Simulation summary

Cu atom at the [1-210]-axis symmetric tilt grain boundary on the (10-13) plane of hcp Ru, substituted for the most compressed Ru atom, one solute atom per 0.67 nm² of grain boundary by r²SCAN (remark: this method missed its lab check) -> dopant or impurity segregation energy, bulk Ru substitutional site as zero (negative if trapped) -0.56 eV
S at the coincidence interface of Ru(0001) with Al-terminated α-Al2O3(0001), one solute atom per 0.76 nm², matched at 3:1 surface cells, rotated by 30°, Al2O3 strained by -1.6% and -1.6% by GGA-PBEsol (remark: not checked against measurements; an idealized interface, with no sites tried inside the Al2O3; the cell's two interfaces act on each other across the thin layer; a lower structure may exist) -> solute segregation energy to the lowest-energy site from a substitutional site in bulk Ru (negative if bound) -1.76 eV
tungsten segregated at the Ru(0001)∥N-terminated wz-AlN(000-1) coincidence interface, one solute per 0.76 nm² of interface, lattice-matched at 4:3 surface cells with a 30° twist, mismatch strain of 0.5% and 0.5% taken up by AlN by RPBE (remark: not checked against measurements; an idealized interface, with no sites tried inside the AlN) -> solute segregation energy to the lowest-energy site from a substitutional site in bulk Ru (negative if bound) -0.34 eV
Mo segregant at the Ti-terminated Ru(0001)/TiN(111) coincidence interface, one solute per 1.01 nm² of interface, lattice-matched at 16:13 surface cells with a 13.9° twist, mismatch strain of 0.3% and 0.3% taken up by TiN by RPBE (remark: not checked against measurements; an idealized interface, with no sites tried inside the TiN) -> solute segregation energy to the lowest-energy site from a substitutional site in bulk Ru (negative if bound) -0.10 eV
Mn at the coincidence interface of Ru(0001) with β-Si3N4(0001), one solute per 1.58 nm² of interface, lattice-matched at 25:3 surface cells with a 30° twist, mismatch strain of 2.6% and 2.6% taken up by Si3N4 by RPBE (remark: not checked against measurements; an idealized interface, with no sites tried inside the Si3N4) -> solute segregation energy to the lowest-energy site from a substitutional site in bulk Ru (negative if bound) -0.54 eV
Zn at the coincidence interface of Ru(0001) with Si-terminated 3C-SiC(111), substituting on the most compressed Ru site, one solute atom per 0.76 nm², matched at 4:3 surface cells, rotated by 30°, SiC strained by 1.4% and 1.4% by r²SCAN (remark: not checked against measurements; an idealized interface, with no sites tried inside the SiC) -> dopant or impurity segregation energy, bulk Ru substitutional site as zero (negative if trapped) 0.01 eV